Simulation summary

Compound  Space group  Case  Theory  Result
Ba$_3$Sc$_2$O$_5$Te  P4/mmm, #123  -  r2SCAN with independent particles and G0W0's gap  ε$_∞$ (IPA) 4.49; Abbe's number 23.5; spread of the absorption onset energy E$_{onset}$ between polarisations 0.72 eV; α at λ = 285 nm 6.36 per μm
Cs$_2$TeI$_4$  P4/mmm, #123  gap: HSE06, wavelength: 589, thickness: 500  r2SCAN+rVV10 with independent particles and HSE06's gap  ε$_∞$ (IPA) 4.41
Na4ZnPCl3  P-3m1  -  r2SCAN+rVV10 with independent particles and HSE06's gap  ε$_∞$ (IPA) 4.02; spread of the absorption onset energy E$_{onset}$ between polarisations 1.17 eV; theoretical maximum solar cell efficiency for a film 500 nm thick 12.7 %; α at λ = 589 nm 0.00 per μm
RbSnF3  R3m  -  an independent-particle absorption spectrum (r2SCAN+rVV10, shifted to HSE06's gap)  ε$_∞$ (IPA) 2.75; spread of the absorption onset energy E$_{onset}$ between polarisations 0.26 eV; calculated energy of the absorption threshold above the fundamental gap 0.07 eV
LiCuF$_2$  R$\bar{3}$m, #166  -  an independent-particle absorption spectrum (r2SCAN+rVV10, shifted to HSE06's gap)  ε$_∞$ (IPA) 3.48; Abbe's number 16.6; spread of the absorption onset energy E$_{onset}$ between polarisations 0.14 eV; calculated energy of the absorption threshold above the fundamental gap 1.10 eV
NaInS$_2$  R$\bar{3}$m, #166  -  r2SCAN+rVV10 with independent particles and r2SCAN+rVV10's gap  ε$_∞$ (IPA) 5.88; spread of the absorption onset energy E$_{onset}$ between polarisations 0.14 eV
GeSe  Cmc2$_1$, #36  -  r2SCAN+rVV10 with independent particles and HSE06's gap  ε$_∞$ (IPA) 12.40; spread of the absorption onset energy E$_{onset}$ between polarisations 0.11 eV; theoretical maximum solar cell efficiency for a film 30 nm thick 10.9 %; α at λ = 589 nm 10.50 per μm
demicheleite-(I) (BiSI)  -  -  r2SCAN+rVV10 with independent particles and r2SCAN+rVV10's gap  ε$_∞$ (IPA) 9.75; spread of the absorption onset energy E$_{onset}$ between polarisations 0.22 eV
gamma-SnF2  P41212  -  an independent-particle absorption spectrum (r2SCAN+rVV10, shifted to HSE06's gap)  ε$_∞$ (IPA) 3.41; spread of the absorption onset energy E$_{onset}$ between polarisations 0.00 eV; calculated energy of the absorption threshold above the fundamental gap 0.70 eV
Cs$_2$Sr(N$_3$)$_4$  Cmcm, #63  -  r2SCAN with independent particles and HSE06's gap  ε$_∞$ (IPA) 3.20; Abbe's number 26.8; α at λ = 589 nm 0.00 per μm
Nb$_2$Pd$_3$S$_8$  Pbam, #55  -  an independent-particle absorption spectrum (r2SCAN, shifted to HSE06's gap)  ε$_∞$ (IPA) 11.72; IPA birefringence Δn(0) in the static limit 0.193; long-wavelength refractive index (IPA) 3.42; spread of the absorption onset energy E$_{onset}$ between polarisations 0.31 eV; calculated energy of the absorption threshold above the fundamental gap 0.12 eV
CsBeAs  P6$_3$/mmc, #194  -  r2SCAN+rVV10 with independent particles and HSE06's gap  ε$_∞$ (IPA) 6.78; spread of the absorption onset energy E$_{onset}$ between polarisations 0.54 eV; theoretical maximum solar cell efficiency for a film 500 nm thick 22.0 %; α at λ = 589 nm 6.37 per μm
CsCuHfSe$_3$  Cmcm, #63  -  r2SCAN+rVV10 with independent particles and HSE06's gap  ε$_∞$ (IPA) 7.49; spread of the absorption onset energy E$_{onset}$ between polarisations 0.97 eV; theoretical maximum solar cell efficiency for a film 500 nm thick 30.0 %; α at λ = 589 nm 2.95 per μm
CaAl$_2$Se$_4$  I422, #97  -  r2SCAN with independent particles and G0W0's gap  ε$_∞$ (IPA) 5.04; Abbe's number 22.2; spread of the absorption onset energy E$_{onset}$ between polarisations 0.05 eV; α at λ = 230 nm 19.01 per μm
SrTiCl6  P-1  -  r2SCAN+rVV10 with independent particles and HSE06's gap  ε$_∞$ (IPA) 3.68; Abbe's number 13.3; spread of the absorption onset energy E$_{onset}$ between polarisations 0.08 eV; theoretical maximum solar cell efficiency for a film 500 nm thick 1.0 %; α at λ = 589 nm 0.00 per μm
NaMgAs  P4/nmm, #129  -  r2SCAN+rVV10 with independent particles and r2SCAN+rVV10's gap  ε$_∞$ (IPA) 7.32; spread of the absorption onset energy E$_{onset}$ between polarisations 0.44 eV